Within LAK on r²SCAN geometries, an In atom (neighbours O at 2.09, 2.11, 2.15, 2.17 and 2.34 Å; nearest metal Ga at 3.04 Å; 4.83 Å from the defect) at an O vacancy with two H 2.4 and 2.7 Å away (charge +1; as H2; the missing O was bonded to 1 In, 1 Ga and 1 Zn; the metals nearest to the vacant site are Ga at 2.0 Å, Zn at 2.0 Å, In at 2.9 Å, Ga at 3.1 Å and Ga at 3.2 Å) in non-crystalline In–Ga–Zn oxide with [In]:[Ga]:[Zn] = 1:2:1 (remark: not checked against measurements; a learned potential made the glass; the isotropic part lacks core polarization; this form is never the stable one in HSE06) is found to have an isotropic ¹¹⁵In hyperfine coupling of 93.0 MHz, a principal ¹¹⁵In hyperfine value (smallest in size) of 92.0 MHz, a principal ¹¹⁵In hyperfine value (middle in size) of 92.0 MHz and a principal ¹¹⁵In hyperfine value (largest in size) of 94.0 MHz.

An In atom (neighbours O at 2.08, 2.09, 2.15, 2.23, 2.38 and 2.40 Å; nearest metal Ga at 2.96 Å; 6.86 Å from the defect) at an O vacancy holding one H (charge 0; as H on metal; the missing O was bonded to 3 Ga; nearest metals Ga at 2.1 Å, Ga at 2.3 Å, Ga at 2.5 Å, Ga at 3.2 Å and In at 3.4 Å) in amorphous In-Ga oxide (In:Ga = 1:5) was studied in r2SCAN (remark: not checked against measurements; a learned potential made the glass; this method's Ga and In couplings were 30 to 70% too small in two measured radicals; the isotropic part lacks core polarization; this form is never the stable one in HSE06), where its isotropic ¹¹⁵In hyperfine coupling equals 53.3 MHz, its principal ¹¹⁵In hyperfine value (smallest in size) equals 52.6 MHz, its principal ¹¹⁵In hyperfine value (middle in size) equals 52.7 MHz and its principal ¹¹⁵In hyperfine value (largest in size) equals 54.4 MHz.

An In atom (neighbours O at 2.05, 2.10, 2.12, 2.19 and 2.28 Å; nearest metal Ga at 3.05 Å; 2.29 Å from the defect) at an O vacancy with one H 3.7 Å away (charge 0; as H on metal; the missing O was bonded to 3 Ga; the metals nearest to the vacant site are Ga at 1.7 Å, In at 2.2 Å, In at 2.3 Å, In at 3.0 Å and Ga at 3.4 Å) in In-Ga-O in the amorphous phase (In:Ga at. ratio 1:2) was studied in LAK on r²SCAN geometries (remark: not checked against measurements; a learned potential made the glass; the isotropic part lacks core polarization; this form is never the stable one in HSE06), where its isotropic ¹¹⁵In hyperfine coupling equals 130 MHz, its principal ¹¹⁵In hyperfine value (smallest in size) equals 120 MHz, its principal ¹¹⁵In hyperfine value (middle in size) equals 122 MHz and its principal ¹¹⁵In hyperfine value (largest in size) equals 149 MHz.

Within HSE06 on r²SCAN geometries, an In atom (neighbours O at 2.12, 2.15, 2.17, 2.26 and 2.30 Å; nearest metal Ga at 3.23 Å; 1.9 Å from the defect) at an O vacancy with one H 2.0 Å away (charge 0; as H on metal; the missing O was bonded to 3 In and 1 Zn; the metals nearest to the vacant site are In at 1.9 Å, Ga at 1.9 Å, In at 2.5 Å, In at 3.0 Å and Zn at 3.0 Å) in non-crystalline In–Ga–Zn oxide with [In]:[Ga]:[Zn] = 4:1:1 (remark: not checked against measurements; a learned potential made the glass; the structure isn't a minimum in HSE06; it may ionize in a larger cell; this method's Ga and In couplings were 30 to 70% too small in two measured radicals; the isotropic part lacks core polarization; this form is never the stable one in HSE06) is found to have an isotropic ¹¹⁵In hyperfine coupling of 1320 MHz, a principal ¹¹⁵In hyperfine value (smallest in size) of 1265 MHz, a principal ¹¹⁵In hyperfine value (middle in size) of 1270 MHz and a principal ¹¹⁵In hyperfine value (largest in size) of 1426 MHz.

Within r2SCAN, an In atom (neighbours O at 2.11, 2.18, 2.28, 2.31, 2.35, 2.43 and 2.58 Å; nearest metal In at 3.03 Å; 4.6 Å from the defect) at an O vacancy (charge +1; the missing O was bonded to 2 In and 1 Ga; nearest metals In at 1.8 Å, In at 2.2 Å, Ga at 2.8 Å, In at 3.2 Å and In at 3.5 Å) in amorphous In-Ga-Zn oxide (In:Ga:Zn = 10:1:1) (remark: not checked against measurements; a learned potential made the glass; it may ionize in a larger cell; this method's Ga and In couplings were 30 to 70% too small in two measured radicals; the isotropic part lacks core polarization; this form is never the stable one in HSE06) is found to have an isotropic ¹¹⁵In hyperfine coupling of 73.4 MHz, a principal ¹¹⁵In hyperfine value (smallest in size) of 72.8 MHz, a principal ¹¹⁵In hyperfine value (middle in size) of 73.2 MHz and a principal ¹¹⁵In hyperfine value (largest in size) of 74.2 MHz.

An In atom (neighbours O at 2.02, 2.09, 2.10, 2.11 and 2.48 Å; nearest metal Ga at 3.13 Å; 5.6 Å from the defect) at an O vacancy holding one H (charge 0; as H on metal; the missing O was bonded to 1 In, 2 Ga and 1 Zn; nearest metals Ga at 1.9 Å, Zn at 2.1 Å, Ga at 2.5 Å, In at 2.7 Å and Ga at 3.3 Å) in amorphous In-Ga-Zn oxide (In:Ga:Zn = 2:3:1) was studied in HSE06 on r²SCAN geometries (remark: not checked against measurements; a learned potential made the glass; it may ionize in a larger cell; this method's Ga and In couplings were 30 to 70% too small in two measured radicals; the isotropic part lacks core polarization; this form is never the stable one in HSE06), where its isotropic ¹¹⁵In hyperfine coupling equals 180 MHz, its principal ¹¹⁵In hyperfine value (smallest in size) equals 175 MHz, its principal ¹¹⁵In hyperfine value (middle in size) equals 175 MHz and its principal ¹¹⁵In hyperfine value (largest in size) equals 188 MHz.

Within LAK on r²SCAN geometries, the metal with the most spin at an O vacancy holding one H (charge 0; with one electron trapped on metals) in amorphous In-Zn oxide (In:Zn = 1:1) (remark: not checked against measurements; a learned potential made the glass; the isotropic part lacks core polarization; such forms are almost never the stable ones; most sites may ionize in a larger cell; some sites have a separate and much higher structure than the next lower charge's) is found to have an isotropic ¹¹⁵In hyperfine coupling (mean over 5 sites where that is In) of 3618 MHz, an isotropic ¹¹⁵In hyperfine coupling (lowest of 5 sites where that is In) of 1907 MHz, an isotropic ¹¹⁵In hyperfine coupling (highest of 5 sites where that is In) of 7878 MHz and a scatter (1σ) of the isotropic ¹¹⁵In hyperfine coupling (over 5 sites where that is In) of 2421 MHz.

The metal with the most spin at an O vacancy (charge +1) in non-crystalline In–Ga–Zn oxide with [In]:[Ga]:[Zn] = 5:1:6 was studied in LAK on r²SCAN geometries (remark: not checked against measurements; a learned potential made the glass; the isotropic part lacks core polarization; such forms are almost never the stable ones; most sites may ionize in a larger cell; some sites aren't minima in HSE06; some sites have a separate and much higher structure than the next lower charge's), where its isotropic ¹¹⁵In hyperfine coupling (mean over 11 sites where that is In) equals 2804 MHz, its isotropic ¹¹⁵In hyperfine coupling (lowest of 11 sites where that is In) equals 1300 MHz, its isotropic ¹¹⁵In hyperfine coupling (highest of 11 sites where that is In) equals 4748 MHz, its scatter (1σ) of the isotropic ¹¹⁵In hyperfine coupling (over 11 sites where that is In) equals 1029 MHz and its isotropic ¹¹⁵In hyperfine coupling (mean over the 7 sites where it's bonded to 4 O) equals 2304 MHz.

Within LAK on r²SCAN geometries, an In atom (neighbours O at 2.09, 2.19, 2.21, 2.32, 2.34 and 2.37 Å; nearest metal Ga at 3.02 Å; 4.75 Å from the defect) at an O vacancy holding one H (charge 0; as H on metal; the missing O was bonded to 2 In, 1 Ga and 1 Zn; nearest metals In at 1.9 Å, In at 2.5 Å, Zn at 2.6 Å, Ga at 2.9 Å and Zn at 3.4 Å) in low-density a-InGaZnO4 (ρ = 4.75 g/cm³) (remark: not checked against measurements; a learned potential made the glass; it may ionize in a larger cell; the isotropic part lacks core polarization; this form is never the stable one in HSE06) is found to have an isotropic ¹¹⁵In hyperfine coupling of 164 MHz, a principal ¹¹⁵In hyperfine value (smallest in size) of 163 MHz, a principal ¹¹⁵In hyperfine value (middle in size) of 164 MHz and a principal ¹¹⁵In hyperfine value (largest in size) of 166 MHz.

Within r2SCAN, an In atom (neighbours O at 2.14, 2.15, 2.18, 2.23, 2.23 and 2.37 Å; nearest metal Zn at 3.02 Å; 4.8 Å from the defect) at an O vacancy with one H 2.8 Å away (charge 0; as H on metal; the missing O was bonded to 2 In and 1 Ga; the metals nearest to the vacant site are Ga at 1.8 Å, Ga at 2.3 Å, In at 2.4 Å, Zn at 2.5 Å and In at 2.9 Å) in non-crystalline In–Ga–Zn oxide with [In]:[Ga]:[Zn] = 4:2:3 (remark: not checked against measurements; a learned potential made the glass; it may ionize in a larger cell; this method's Ga and In couplings were 30 to 70% too small in two measured radicals; the isotropic part lacks core polarization; this form is never the stable one in HSE06) is found to have an isotropic ¹¹⁵In hyperfine coupling of 107 MHz, a principal ¹¹⁵In hyperfine value (smallest in size) of 105 MHz, a principal ¹¹⁵In hyperfine value (middle in size) of 105 MHz and a principal ¹¹⁵In hyperfine value (largest in size) of 112 MHz.

An In atom (neighbours O at 2.00, 2.05, 2.12, 2.13 and 2.56 Å; nearest metal Ga at 3.17 Å; 4.63 Å from the defect) at an O vacancy (charge +1; the missing O was bonded to 3 Ga; nearest metals Ga at 1.8 Å, Ga at 2.1 Å, Ga at 3.0 Å, Zn at 3.1 Å and Ga at 3.5 Å) in non-crystalline In–Ga–Zn oxide with [In]:[Ga]:[Zn] = 1:4:1 was studied in LAK on r²SCAN geometries (remark: not checked against measurements; a learned potential made the glass; the isotropic part lacks core polarization; this form is never the stable one in HSE06), where its isotropic ¹¹⁵In hyperfine coupling equals 173 MHz, its principal ¹¹⁵In hyperfine value (smallest in size) equals 172 MHz, its principal ¹¹⁵In hyperfine value (middle in size) equals 172 MHz and its principal ¹¹⁵In hyperfine value (largest in size) equals 177 MHz.

Within LAK on r²SCAN geometries, an In atom (neighbours O at 2.09, 2.10, 2.10, 2.14 and 2.17 Å; nearest metal Zn at 3.02 Å; 4.47 Å from the defect) at an O vacancy holding one H (charge 0; as H on metal; the missing O was bonded to 1 In, 1 Ga and 1 Zn; nearest metals Ga at 1.7 Å, Zn at 1.9 Å, In at 2.5 Å, In at 3.7 Å and In at 3.9 Å) in non-crystalline In–Ga–Zn oxide with [In]:[Ga]:[Zn] = 2:1:1 (remark: not checked against measurements; a learned potential made the glass; it may ionize in a larger cell; the isotropic part lacks core polarization; this form is never the stable one in HSE06) is found to have an isotropic ¹¹⁵In hyperfine coupling of 44.0 MHz, a principal ¹¹⁵In hyperfine value (smallest in size) of 41.8 MHz, a principal ¹¹⁵In hyperfine value (middle in size) of 42.1 MHz and a principal ¹¹⁵In hyperfine value (largest in size) of 48.2 MHz.

Within HSE06 on r²SCAN geometries, an In atom (neighbours O at 2.09, 2.13, 2.14, 2.21, 2.22 and 2.51 Å; nearest metal Zn at 2.89 Å; 5.32 Å from the defect) at an O vacancy holding one H (charge 0; as H on metal; the missing O was bonded to 2 In and 1 Ga; nearest metals Ga at 1.6 Å, In at 1.7 Å, Ga at 3.3 Å, In at 3.4 Å and Zn at 3.5 Å) in amorphous In-Ga-Zn oxide (In:Ga:Zn = 2:1:2) (remark: not checked against measurements; a learned potential made the glass; it may ionize in a larger cell; this method's Ga and In couplings were 30 to 70% too small in two measured radicals; the isotropic part lacks core polarization; this form is never the stable one in HSE06) is found to have an isotropic ¹¹⁵In hyperfine coupling of 85.0 MHz, a principal ¹¹⁵In hyperfine value (smallest in size) of 84.0 MHz, a principal ¹¹⁵In hyperfine value (middle in size) of 84.0 MHz and a principal ¹¹⁵In hyperfine value (largest in size) of 88.0 MHz.

Within HSE06 on r²SCAN geometries, an In atom (neighbours O at 2.14, 2.14, 2.21, 2.23, 2.26 and 2.29 Å; nearest metal Zn at 3.02 Å; 4.92 Å from the defect) at an O vacancy with one H 3.3 Å away (charge 0; as H on metal; the missing O was bonded to 1 In and 2 Zn; the metals nearest to the vacant site are In at 2.0 Å, In at 2.0 Å, In at 2.6 Å, In at 2.7 Å and In at 3.8 Å) in amorphous In-Zn oxide (In:Zn = 2:1) (remark: not checked against measurements; a learned potential made the glass; it may ionize in a larger cell; this method's Ga and In couplings were 30 to 70% too small in two measured radicals; the isotropic part lacks core polarization; this form is never the stable one in HSE06) is found to have an isotropic ¹¹⁵In hyperfine coupling of 90.0 MHz, a principal ¹¹⁵In hyperfine value (smallest in size) of 87.0 MHz, a principal ¹¹⁵In hyperfine value (middle in size) of 87.0 MHz and a principal ¹¹⁵In hyperfine value (largest in size) of 96.0 MHz.

Within HSE06 on r²SCAN geometries, an In atom (neighbours O at 2.03, 2.10, 2.30 and 2.44 Å; nearest metal In at 2.99 Å; 1.72 Å from the defect) with the most spin in its sphere at an O vacancy with one H 2.1 Å away (charge 0; as H on metal; the missing O was bonded to 2 In, 1 Ga and 1 Zn; the metals nearest to the vacant site are In at 1.7 Å, In at 1.8 Å, Ga at 2.5 Å, Zn at 2.6 Å and Zn at 3.2 Å) in amorphous In-Ga-Zn oxide (In:Ga:Zn = 2:1:3) (remark: not checked against measurements; a learned potential made the glass; this method's Ga and In couplings were 30 to 70% too small in two measured radicals; the isotropic part lacks core polarization; this form is never the stable one in HSE06) is found to have an isotropic ¹¹⁵In hyperfine coupling of 2279 MHz, a principal ¹¹⁵In hyperfine value (smallest in size) of 2177 MHz, a principal ¹¹⁵In hyperfine value (middle in size) of 2182 MHz and a principal ¹¹⁵In hyperfine value (largest in size) of 2476 MHz.